tetragonal BeS2Zn [P-4m2], at 3 GPa by GW (G0W0 from PBE) → theoretical E_g 4.19 eV
orthorhombic SnTi2V [Ama2] by r²SCAN → V/N 16.9 Å³ per atom